Simulation summary

1. amorphous InGaZnO4 of low density (5.24 g/cm³), In atom (with a share of the trapped electrons; neighbours O at 2.15, 2.29, 2.31 and 2.54 Å; nearest metal In at 2.86 Å; 3.44 Å from the defect) at interstitial H (charge -1; as a hydroxyl; nearest metals In at 2.6 Å, Zn at 2.6 Å, Ga at 3.0 Å, Ga at 3.0 Å and Ga at 3.1 Å): DFT (r2SCAN) (remark: not checked against measurements; a learned potential made the glass; metals trap two of the electrons, and in HSE06 such forms are almost never as stable as charge +1; without the cell's charged background, about 0.2 eV higher per unit of positive charge; with the core hole its sign may differ) initial-state In 1s binding-energy shift (relative to its element's mean in the defect-free film) 0.40 eV, initial-state In 1s binding-energy shift (relative to the same atom without the defect) 0.25 eV